Calculated properties

[ωB97X-D3(BJ)] protonolysis reaction Ga(C2H5)3(g) + CH3OH(g) → Ga(C2H5)2(CH3O)(g) + C2H6(g): distance between the newly bonded Ga and O atoms in the first product = 1.80 Å, Mayer bond order of the first product's new gallium–oxygen bond = 1.03, charge on Ga in the first product from Hirshfeld population analysis = 0.55 e, d(H–C) of the new bond in the second product = 1.10 Å, Mayer's bond order for the new hydrogen-carbon bond in the second-listed product = 0.98
[ωB97M-V/SMD//B3LYP-D4 with 12 explicit outer waters plus a DLPNO-CCSD(T) correction found without them] aqueous half-reaction [Sn(OH)2(H2O)4]²⁺ + 2 H⁺ + 2 e⁻ ⇌ [Sn(H2O)5]²⁺ + H2O (remark: the method's mean absolute error on like measurements is 0.09 V): E°_red (vs. SHE) = 0.14 V
[B2GP-PLYP-D3(BJ)//ωB97X-D3(BJ)] gaseous MoBr(CO), name: bromo(carbonyl)molybdenum (remark: not checked against measurements; spin-contaminated): vertical electron affinity EA_v = 1.05 eV
[r2SCAN] a-InGaZnO4 (cooling rate 3 K/ps), Ga atom (bonded to 4 O; to 5 O without the defect; 2.98 Å from the defect) at an O vacancy holding one H (charge -1; as H on metal; the missing O was bonded to 1 Ga and 2 Zn; nearest metals Ga at 1.8 Å, Zn at 2.0 Å, Zn at 2.7 Å, Ga at 3.0 Å and Ga at 3.3 Å) (remark: such values missed their lab check; a learned potential made the glass; metals trap two of the electrons, and in HSE06 such forms are almost never as stable as charge +1; includes a lasting rearrangement of the glass; the sign means little, as η is near 1): ⁷¹Ga quadrupolar coupling constant C_Q = -17.9 MHz, EFG asymmetry parameter η = 0.91
[DD-r2SCAN + one-dimensional multiphonon theory with HSE06 coupling] Si-I, As–C defect pair (As_Si–C_i), net spin 1 μB at charge 0 and 0 μB at charge -1 (remark: it has rearranged away from the named sites; other routes probably dominate; such values missed their lab check badly, and real capture can be far faster): σ_n (direct multiphonon, 300 K, q = 0) = 2.4e-16 cm²
[rev-vdW-DF2] pristine m-HfO2(-111), ordered monolayer of the thiol C12H23F3S (R-SH → RS* + H*, R = 12,12,12-trifluorododecyl, H* on a surface anion), 2.29 molecules per nm², 1 per cell (remark: this kind of calculation missed its lab check; such tilts were far too large): chain tilt θ_t away from the perpendicular to the surface = 66 °
[r2SCAN] Ag in Fm-3m, cubic, freestanding NW (wire axis ∥ [110], D = 1.03 nm), 14 atoms per repeat: density of states at the Fermi level = 0.246 states/(eV atom)
[rev-vdW-DF2] breakdown of Ru(PF3)5 already adsorbed on ruthenium (0001) into Ru(PF3)4* and PF3* (remark: the saddle is mainly another motion than the bond's breaking): Ru–P distance in the transition state, breaking bond = 2.33 Å, ν‡ (magnitude of the imaginary frequency, fixed slab) = 53 1/cm, net charge on the adsorbate at the saddle point (Bader partitioning) = -0.10 e, ZPE difference between transition state and initial state = -0.02 eV